Calculated properties

CF$_{2}$ on the bare p(2×2)-reconstructed Ge(100) surface with buckled dimers, coverage 0.78 × 10¹⁴ cm⁻², molecular state by r²SCAN+rVV10 -> net Bader charge of the adsorbate -0.63 e, vacuum energy level shift on adsorption 0.22 eV
MoO(NH2)Cl2 adsorbed on Mo/N-terminated β-Mo2N(001) by rev-vdW-DF2 -> net Bader charge of the adsorbate -1.25 e, ΔΦ (after minus before adsorption) at one adsorbate per 1.08 nm² -0.02 eV, upper end of the adsorbate's harmonic vibrational spectrum 3433 cm-1
CH$_{2}$CCH* on Co/Si-terminated CoSi$_{2}$(110) by rev-vdW-DF2 -> net Bader charge of the adsorbate -1.58 e, ΔΦ (after minus before adsorption) at one adsorbate per 1.21 nm² -0.33 eV, upper end of the adsorbate's harmonic vibrational spectrum 3089 cm-1
CHCHCHCHCH on W(110) by rev-vdW-DF2 -> net Bader charge of the adsorbate -1.88 e, ΔΦ (after minus before adsorption) at one adsorbate per 1.14 nm² -0.62 eV, upper end of the adsorbate's harmonic vibrational spectrum 3077 cm-1
CH$_{3}$C(CH)CH on Mo(321) by rev-vdW-DF2 -> net Bader charge of the adsorbate -1.32 e, ΔΦ (after minus before adsorption) at one adsorbate per 1.11 nm² -0.40 eV, upper end of the adsorbate's harmonic vibrational spectrum 3028 cm-1
SiH$_{3}$(NiPr$_{2}$) on a Si(100)-(2×1) slab whose dimer atoms each carry one F, coverage 0.85 × 10¹⁴ cm⁻², molecular state by r²SCAN+rVV10 (remark: at best metastable, as a reacted form is lower in r2SCAN+rVV10) -> net Bader charge of the adsorbate 0.10 e, vacuum energy level shift on adsorption -0.65 eV
Pt(MeCp)Me3 adsorbed on hydroxylated monoclinic ZrO2(-111), with 4.5 bridging OH per nm², coverage 0.75 × 10¹⁴ cm⁻², molecular state by r²SCAN+rVV10 -> net Bader charge of the adsorbate 0.02 e, vacuum energy level shift on adsorption 0.01 eV
Ti(CH$_{3}$)$_{2}$* on Si-terminated TiSi(210) (cell axes b < c < a) by rev-vdW-DF2 -> net Bader charge of the adsorbate 0.08 e, ΔΦ (after minus before adsorption) at one adsorbate per 0.97 nm² -0.63 eV, upper end of the adsorbate's harmonic vibrational spectrum 2929 cm-1
Al(N(CH3)2)Cp adsorbed on Al/Rh-terminated RhAl(110) by rev-vdW-DF2 -> net Bader charge of the adsorbate 0.31 e, ΔΦ (after minus before adsorption) at one adsorbate per 1.01 nm² -0.78 eV, upper end of the adsorbate's harmonic vibrational spectrum 3133 cm-1
amorphous Si$_{2}$N$_{2}$O surface (NH$_{2}$: 1.7 nm⁻², OH: 3.4 nm⁻², NH: 3.4 nm⁻²) with adsorbed O$_{2}$, coverage 0.85 × 10¹⁴ cm⁻², molecular state by r²SCAN+rVV10 (remark: one small patch, and a learned potential made the glass; the surface is metastable, as it has a lower form; at best metastable, as a reacted form is lower in r2SCAN+rVV10) -> net Bader charge of the adsorbate -0.02 e, vacuum energy level shift on adsorption 0.01 eV, adsorbate spin magnetic moment from Hirshfeld partitioning (absolute value) 1.97 μB
CH3CHCHC adsorbed on Sc/Si-terminated ScSi(010) (axes c < a < b) by rev-vdW-DF2 (remark: the program warned about an electronic state) -> net Bader charge of the adsorbate -1.93 e, ΔΦ (after minus before adsorption) at one adsorbate per 1.16 nm² 0.14 eV, upper end of the adsorbate's harmonic vibrational spectrum 3010 cm-1
N(CH3)2 adsorbed on Rh(111) precovered with 6.0 N per nm², 1.01 nm² cell by rev-vdW-DF2 (remark: the layer has a lower arrangement that the search missed) -> net Bader charge of the adsorbate -0.07 e, work function shift upon adsorption -0.92 eV, upper end of the adsorbate's harmonic vibrational spectrum 3042 cm-1
CH3O adsorbed on Si-terminated ZrSi2(021) (axes c < a < b) by rev-vdW-DF2 -> net Bader charge of the adsorbate -0.81 e, ΔΦ (after minus before adsorption) at one adsorbate per 0.92 nm² -0.62 eV, upper end of the adsorbate's harmonic vibrational spectrum 3033 cm-1
SF$_{6}$ adsorbed on the hydroxylated anatase TiO$_{2}$ (001) surface (4.7 terminal OH nm⁻²), coverage 0.78 × 10¹⁴ cm⁻², molecular state by r²SCAN+rVV10 (remark: the real surface's reconstruction is left out) -> net Bader charge of the adsorbate -0.02 e, vacuum energy level shift on adsorption -0.10 eV
surface-bound SiClI on PtSi (011) in the b < a < c axis setting, Si-terminated by rev-vdW-DF2 -> net Bader charge of the adsorbate 0.13 e, ΔΦ (after minus before adsorption) at one adsorbate per 1.58 nm² 0.21 eV, upper end of the adsorbate's harmonic vibrational spectrum 480 cm-1
H$_{2}$O$_{2}$ on amorphous Al$_{2}$O$_{3}$ with 7.2 OH/nm², coverage 0.90 × 10¹⁴ cm⁻², molecular state by r²SCAN+rVV10 (remark: one small patch, and a learned potential made the glass; the surface is metastable, as it has a lower form) -> net Bader charge of the adsorbate -0.08 e, vacuum energy level shift on adsorption -0.13 eV
pyrrole adsorbed on amorphous SiO2 with 4.1 F per nm², coverage 0.69 × 10¹⁴ cm⁻², molecular state by r²SCAN+rVV10 (remark: one small patch, and a learned potential made the glass; the surface is metastable, as it has a lower form) -> net Bader charge of the adsorbate 0.04 e, vacuum energy level shift on adsorption -0.02 eV
SiMe2Cl2 adsorbed on bare Ru(0001), coverage 0.99 × 10¹⁴ cm⁻², molecular state by r²SCAN+rVV10 (remark: at best metastable, as a reacted form is lower in r2SCAN+rVV10) -> net Bader charge of the adsorbate 0.01 e, Δφ upon adsorption -1.66 eV
CF/TiN(100) adsorption system with a bare substrate, coverage 0.86 × 10¹⁴ cm⁻², molecular state by r²SCAN+rVV10 (remark: at best metastable, as a reacted form is lower in r2SCAN+rVV10) -> net Bader charge of the adsorbate -0.34 e, Δφ upon adsorption 0.56 eV, adsorbate spin magnetic moment from Hirshfeld partitioning (absolute value) 0.00 μB
cyclo-CCCH$_{2}$CCHCHCHCH/IrAl(110) (Al/Ir termination) by rev-vdW-DF2 -> net Bader charge of the adsorbate -1.04 e, ΔΦ (after minus before adsorption) at one adsorbate per 1.02 nm² -0.94 eV, upper end of the adsorbate's harmonic vibrational spectrum 3055 cm-1
thiophene adsorbed on Co(0001), with a full layer of H in fcc hollows, coverage 1.19 × 10¹⁴ cm⁻², molecular state by r²SCAN+rVV10 (remark: at best metastable, as a reacted form is lower in r2SCAN+rVV10) -> net Bader charge of the adsorbate 0.03 e, Δφ upon adsorption -0.20 eV, adsorbate spin magnetic moment from Hirshfeld partitioning (absolute value) 0.00 μB
CH$_{4}$ on Ir(111) with one fcc-hollow O per four surface Ir atoms in a (2×2) arrangement, coverage 0.98 × 10¹⁴ cm⁻², molecular state by r²SCAN+rVV10 -> net Bader charge of the adsorbate 0.04 e, Δφ upon adsorption -0.30 eV
SiH4 adsorbed on Si0.5Ge0.5(100)-(2×1), with one Cl on each dimer atom, coverage 0.82 per nm², intact by r²SCAN+rVV10 (remark: one random arrangement of the alloy) -> net Bader charge of the adsorbate 0.01 e, vacuum energy level shift on adsorption 0.01 eV
CH$_{3}$F adsorbate on a substrate-free MoS$_{2}$ monolayer, coverage 0.72 × 10¹⁴ cm⁻², molecular state by r²SCAN+rVV10 -> net Bader charge of the adsorbate -0.01 e, vacuum energy level shift on adsorption -0.20 eV
TaCl$_{5}$/Cu$_{2}$O(111) adsorption system with a bare substrate, coverage 0.81 × 10¹⁴ cm⁻², molecular state by r²SCAN+rVV10 (remark: distant slab atoms move, so it may depend on the cell's size; the surface is metastable, as it has a lower form) -> net Bader charge of the adsorbate -0.20 e, vacuum energy level shift on adsorption 0.19 eV
adsorbed cyclo[CH(SiCl)CHCHCHCH] on C54-phase TiSi$_{2}$(111) (Si termination) by rev-vdW-DF2 (remark: some starts fell apart, so it may be short-lived) -> net Bader charge of the adsorbate -0.16 e, ΔΦ (after minus before adsorption) at one adsorbate per 1.36 nm² -0.25 eV, upper end of the adsorbate's harmonic vibrational spectrum 3137 cm-1
GaMe3 adsorbed on a free monolayer of WSe2, coverage 0.66 × 10¹⁴ cm⁻², molecular state by r²SCAN+rVV10 -> net Bader charge of the adsorbate -0.04 e, vacuum energy level shift on adsorption 0.09 eV
CH$_{3}$N(CH$_{2}$)CH$_{3}$* on Al/Ni-terminated NiAl(110) by rev-vdW-DF2 -> net Bader charge of the adsorbate -0.45 e, ΔΦ (after minus before adsorption) at one adsorbate per 0.94 nm² -1.04 eV, upper end of the adsorbate's harmonic vibrational spectrum 3014 cm-1
AlI2 adsorbed on Al-terminated RuAl(100) by rev-vdW-DF2 -> net Bader charge of the adsorbate -1.00 e, ΔΦ (after minus before adsorption) at one adsorbate per 1.07 nm² 0.62 eV, upper end of the adsorbate's harmonic vibrational spectrum 268 cm-1
CC(O)O adsorbed on Cu(111) by rev-vdW-DF2 -> net Bader charge of the adsorbate -1.04 e, ΔΦ (after minus before adsorption) at one adsorbate per 0.9 nm² 1.28 eV, upper end of the adsorbate's harmonic vibrational spectrum 1587 cm-1
SiC/TaSi$_{2}$(10$\bar{1}$2) (Si-terminated) by rev-vdW-DF2 -> net Bader charge of the adsorbate -1.80 e, ΔΦ (after minus before adsorption) at one adsorbate per 1.53 nm² -0.05 eV, upper end of the adsorbate's harmonic vibrational spectrum 752 cm-1
ring-C6 adsorbed on Si-terminated MnP-type RhSi(011) (axes b < a < c), ring-C6: a ring of bare carbon atoms by rev-vdW-DF2 -> net Bader charge of the adsorbate -2.26 e, ΔΦ (after minus before adsorption) at one adsorbate per 1.58 nm² 0.18 eV, upper end of the adsorbate's harmonic vibrational spectrum 1349 cm-1